Computed values

Within r2SCAN+rVV10//rev-vdW-DF2, NH2NH adsorbed on Ir(211) precovered with 1.6 (Cp) per nm² (1.82 nm² cell) (remark: the same calculation in rev-vdW-DF2 missed its lab check on clean surfaces; the clean surface's cell may differ in width) is found to have a change in E_ads with respect to the pristine surface (positive = less strongly bound) of 0.29 eV.
Within RPBE//rev-vdW-DF2, Mo((CH3)3CN)2Cl2 adsorbed on Mo(110) precovered with 11.4 O per nm² (lateral cell area: 1.75 nm²) (remark: the same calculation in rev-vdW-DF2 missed its lab check on clean surfaces; the layer rearranges into a higher form than its reference, and a lower one may exist; it may split as it lands; an adsorbed state may be short-lived; the layer has a lower arrangement that the search missed) is found to have a change in E_ads with respect to the pristine surface (positive = less strongly bound) of 4.46 eV.
Within RPBE//rev-vdW-DF2, adsorbed RhH(PF3)4 on Rh(111) with preadsorbed O at 7.6 atoms/nm² (lateral cell area: 1.57 nm²) (remark: the same calculation in rev-vdW-DF2 missed its lab check on clean surfaces; an adsorbed state may be short-lived; it may split as it lands; the layer has a lower arrangement that the search missed; the search may have missed a lower arrangement of the layer; it binds differently on the clean surface) is found to have a change in E_ads with respect to the pristine surface (positive = less strongly bound) of -1.09 eV.
SiCl4 adsorbed on Co/Si-terminated CoSi(100) precovered with 13.7 Si per nm² (1.17 nm² cell) was studied in rev-vdW-DF2 (remark: this method missed its lab check on clean surfaces; it binds differently on the clean surface), where its change in E_ads with respect to the pristine surface (positive = less strongly bound) equals 0.19 eV.
(CH3)3CNH2 on Ru(0001) precovered with C10H14 (p-cymene) at 0.6 per nm² (1.59 nm² cell, cymene: p-cymene) was studied in rev-vdW-DF2 (remark: this method missed its lab check on clean surfaces; the clean surface's cell may differ in width), where its change in E_ads with respect to the pristine surface (positive = less strongly bound) equals 0.16 eV.